formula & system & functional & remark & result \\
\hline
MoOF4(ads) → MoF4(ads) + O(ads) on Mo(110) at a Si precoverage of 10.7 nm⁻² & slab area 1.12 × 10⁻¹⁴ cm² per cell & harmonic transition-state theory on optB88-vdW//rev-vdW-DF2 & the same calculation in rev-vdW-DF2 missed its lab check on clean surfaces' barriers; the path may rise further; only an estimate, as no saddle converged; may be too fast, as any rise to the separated fragments isn't counted; further bonds break past the saddle & log10 of the forward rate constant in s⁻¹ (200 °C) 9.0; log10 of the forward rate constant in s⁻¹ (300 °C) 9.5; log10 of the forward rate constant in s⁻¹ (400 °C) 9.9; log10 of the reaction probability per collision from the gas (300 °C) 0.0 \\
the reaction BH3* → BH2* + H* on Ir(111) precovered with 1.9 hfac per nm² & 1.61 nm² cell, hfac: hexafluoroacetylacetonate & harmonic transition-state theory on r2SCAN+rVV10//rev-vdW-DF2 & the same calculation in rev-vdW-DF2 missed its lab check on clean surfaces' barriers; no saddle was found on the path & log10 of the forward rate constant in s⁻¹ (200 °C) 12.5; log10 of the forward rate constant in s⁻¹ (300 °C) 12.9; log10 of the forward rate constant in s⁻¹ (400 °C) 13.1; log10 of the backward rate constant in s⁻¹ (300 °C, per site at unit coverages) 12.7 \\
RuH(PF3)4(ads) → Ru(PF3)4(ads) + H(ads) on the Ru(0001) surface & - & harmonic transition-state theory on rev-vdW-DF2 & this method missed its lab check on barriers; a bond is so stretched that an adsorbate may be little more than its pieces & log10 of the forward rate constant in s⁻¹ (200 °C) 12.5; log10 of the forward rate constant in s⁻¹ (300 °C) 12.7; log10 of the forward rate constant in s⁻¹ (400 °C) 12.8 \\
decomposition of adsorbed RhCl(CO) to adsorbed RhCl and adsorbed CO on Rh(211) with 15.0 preadsorbed O atoms per nm² & slab area 1.07 × 10⁻¹⁴ cm² per cell & harmonic transition-state theory on r2SCAN+rVV10//rev-vdW-DF2 & the same calculation in rev-vdW-DF2 missed its lab check on clean surfaces' barriers; the surface itself rearranges; the layer rearranges into a higher form than its reference, and a lower one may exist; the search may have missed a lower arrangement of the layer; the slab's lower magnetic state isn't used & log10 of the forward rate constant in s⁻¹ (200 °C) -10.0; log10 of the forward rate constant in s⁻¹ (300 °C) -5.7; log10 of the forward rate constant in s⁻¹ (400 °C) -2.7 \\